{"compound": "NaBa2RuO6", "system": "(110) film, about 12 Å thick, with N for the outermost O", "method": "r²SCAN", "work function [eV]": 4.65}
{"compound": "In2S5Zn2", "space_group": "#160", "system": "two-dimensional (2D) nanosheet, number of layers: 2", "method": "r2SCAN+SOC", "remark": "doubtful", "work function [eV]": 3.50}
{"compound": "C2Nb2TaV", "space_group": "#156", "system": "(11-20) slab, 4.6 Å thick film", "method": "PBEsol", "work function [eV]": 3.56}
{"compound": "Ba3Ag4Sn2", "space_group": "C2/m", "system": "(110) surface, 8.9 Å film", "method": "LDA", "work function [eV]": 3.57}